Pb6SSe2Te3 in P3m1, Br_{Se} defect (site 2 of 2), 1 out of 8 | DFT-r2SCAN (remark: doubtful) | substitution energy: -0.06 eV
Bi2Sb2Se3Te3, As_{Se} defect (3-fold site) in a sheet, 1 out of 6 | DFT-HSE06 (remark: doubtful: it includes the strain energy of another functional's geometry) | substitution energy: 1.28 eV